DFT results

BiYTe3 in P21/m by HSE06 → theoretical band gap E_g 1.48 eV
TiNF in I41md by HSE06 → theoretical band gap E_g 3.03 eV
PdPtBr8 in I-4 by r²SCAN+rVV10 → theoretical band gap E_g 0.79 eV
TiO2 in C2/m by r2SCAN → theoretical band gap E_g 3.35 eV [measured: TiO2 (phase not stated): band gap 3.0 eV (bulk)]